Computed values

Calculations on Ge$_{3}$Si$_{4}$C$_{3}$ [Cm] (4 GPa) with HSE06 yield a volume per atom of 13.8 Å3/atom. With PBEsol, we obtain for intermetallic NbCo$_{6}$Al$_{5}$ [Cmmm] a volume per atom of 11.8 Å3/atom. Calculations on TaW6Mo [P4/mmm] with HSE12s yield a calculated bandgap of 0.00 eV. With SevenNet-0 (machine-learned potential), we obtain for intermetallic Fe$_{3}$Pd$_{3}$Ni$_{2}$ [Pmmm] (remark: without LO-TO splitting) a top zone-centre optical mode of 231 cm-1. With r2SCAN, we obtain for intermetallic BaMgAg$_{2}$Au$_{3}$ [C2] a calculated density of 10.74 g/cm³, an average nearest-neighbor distance ⟨d$_{NN}$⟩ of 2.869 Å, a length of lattice vector a of 5.532 Å, a length of lattice vector b of 10.39 Å, a unit-cell parameter c of 5.847 Å and an interaxial angle β in the conventional cell of 117.0 deg. Calculations on ZrTaW2C4 [C2/m] (at 4.5 GPa) with MS2 yield a D(E) averaged from about 0.2 eV below to about 0.2 eV above E$_{F}$ of 0.229 states/eV per atom. With PBEsol, we obtain for intermetallic Au$_{6}$NiBi [P4/mmm] a formation enthalpy of 0.09 eV per atom. With r2SCAN, we obtain for Ir7RhNi2 [P3m1] (-1.5% uniaxial strain along [0001]) a length of lattice vector a of 2.722 Å, a unit-cell parameter c of 21.00 Å, a calculated density of 19.29 g/cm³, an average nearest-neighbor distance ⟨d$_{NN}$⟩ of 2.605 Å, a shortest Ni–neighbor distance in the first coordination shell of 2.525 Å and a longest center-to-vertex distance in the Ni coordination polyhedron of 2.722 Å. Calculations on silver thioaluminate [P3m1] with PET-OMat-S (machine-learned potential) yield a formation enthalpy of -0.69 eV per atom. With r2SCAN, we obtain for intermetallic YPt$_{7}$ [Fm$\bar{3}$m] (cell parameters taken from ScPt$_{7}$) a calculated bandgap of 0.00 eV. Calculations on CaH$_{2}$S$_{2}$ [P$\bar{3}$m1] (cell parameters taken from SrH$_{2}$S$_{2}$) with revPBE0 yield a calculated bandgap of 5.59 eV. With SCAN+rVV10, we obtain for ordered Ba$_{1.5}$Ca$_{0.5}$Ag$_{2}$SeTeF$_{2}$ [I4mm] (+0.8% equibiaxial strain in (001)) a volume per atom of 22.3 Å3/atom. Calculations on Be$_{3}$HgS$_{4}$ (beryllium mercury sulfide) [P$\bar{4}$3m] with MS-PBEl yield a calculated bandgap of 2.61 eV. Calculations on PdPt3Se8 [R-3] (+2.4% biaxial strain in the (0001) plane, other dimensions held) with optB88-vdW yield a D(E) averaged from about 0.4 eV below to about 0.4 eV above E$_{F}$ of 0.654 states/eV per atom. Calculations on Nb$_{5}$C$_{4}$N [R$\bar{3}$m] (5 GPa) with r²SCAN+SOC yield a D(E) averaged from about 0.2 eV below to about 0.2 eV above E$_{F}$ of 0.364 states/eV per atom. Calculations on ScPb$_{2}$NbO$_{6}$ (scandium lead niobium oxide) [Amm2] with PBEsol yield a reciprocal of the direction-averaged inverse hole effective mass of 0.569 m₀, a Voigt–Reuss–Hill shear modulus of 49.16 GPa, a VRH Young's modulus of 128.2 GPa, a VRH Poisson's ratio of 0.304 and a v$_{L}$ (polycrystal) of 4.718 km s⁻¹.